Computed values

## InHF2 (P4/mmm)
PBE0 results
calculated E_g (direct): 4.448 eV

## NiCoSi2 (P4mm, No. 99), using the PtNiSi2 cell parameters
DFT (LDA) results
average DOS within approximately ±0.2 eV of the Fermi level: 0.545 states/eV per atom
mean Fermi speed: 3.099 10⁵ m/s

## Ga5In3Se8, isolated sheet, isotropic in-plane strain of -2%
DFT (LDA) results
effective mass of electrons: 0.17 mₑ

## monoclinic Ga2O3, ε_biax = +2% in the (100) plane, all other strains zero
PBE+D3(BJ) results
calculated E_g (direct): 1.935 eV
experiment: unstrained Ga2O3 (β, C2/m): smallest direct gap 4.9 eV (ARPES)

## Ti3HfO8 (Immm, No. 71)
DFT-PBE results
harmonic mean of the directional hole effective masses: 2.571 mₑ

## Ag
DFT-r2SCAN results
mass density: 10.35 g/cc
average nearest-neighbor distance: 2.903 Å
lattice constant a: 4.106 Å
mean bond length between the Ag site and its 12 nearest neighbours: 2.903 Å
experiment: density 10.49 g/cm³ (cubic), a = 4.09 Å (fcc, 300 K, derived from recommended density)

## AlN, uniaxial strain ∥ [0001]: +0.5%
PBEsol+D3(BJ) results
effective mass of electrons: 0.30 mₑ

## TaHfSi4 (F222, No. 22)
DFT-PBE results
average DOS within approximately ±0.2 eV of the Fermi level: 0.235 states/eV per atom